Compound  Space group  System  Functional  Remark  Result
Zr3TiAs4  P3m1  -  MACE-MPA-0 (machine-learned potential)  -  elastic tensor component C44 113.2 GPa; Poisson's ratio ν_H in the Hill approximation 0.222; aggregate compressional wave velocity V_P 5.812 km/s; aggregate shear-wave velocity V_S 3.474 km/s; θ_D^el 423.4 K
PdAu  Pmma  neutral Pd vacancy, 32-atom cell, Au-rich  GGA-PBEsol  -  energy of formation 0.89 eV
Li2SrAg2P2  R-3m  (10-11) surface, 11.0 Å film  rev-vdW-DF2  -  ionisation energy 3.74 eV
Mg2PtPd3  Cmmm  (100) surface, 4.0 Å film  HSE  -  work function 4.48 eV
Ba5Cr5O14  P-3m1  S(O) center (2-fold site), 1-in-14 replacement  HSE  not the ground state  substitution energy E_sub 2.26 eV
Po2S3O  Pn-3m  -  r²SCAN  -  E_f 0.14 eV per atom
YCu3Ga2  Cmmm  Ag substituting for Cu (8-fold site), 1 in 18  OFR2  -  N(E) within ~0.4 eV of E_F 0.370 states/eV per atom
Sc2SbSe  Pnma  (1 0 0) facet, film thickness 13.5 Å  HSE  -  theoretical band gap 0.00 eV
Au8Sn  I4/mmm  -  HSE12s  -  volume 18.2 Å³/atom
BaSc4Al5  P4/mmm  (101) surface, 13.6 Å film  HSE  -  N(E) within ~0.2 eV of E_F 0.455 states/eV per atom
YMnPdSi2  I-4m2  -  GGA-PBEsol  -  bulk modulus B 152 GPa
CuInSnTe4  I-4  -  revM06  -  theoretical band gap 2.61 eV
TaNbMo2  P4/mmm  Hf substituting for Ta, 1 in 8  r2SCAN+SOC  -  N(E) within ~0.4 eV of E_F 0.736 states/eV per atom
Pt2S3Se  C2/m  nanosheet, 1-layer-thick film  HSE06+D3  -  conduction band minimum below the vacuum level 4.26 eV
La2ScTe2S2  I4/mmm  -  LDA  -  N(E) within ~0.2 eV of E_F 0.496 states/eV per atom
Ga3Al5As8  Pm  -  r²SCAN  -  a-axis lattice constant 8.025 angstrom; lattice parameter b 4.016 angstrom; length of lattice vector c 11.34 angstrom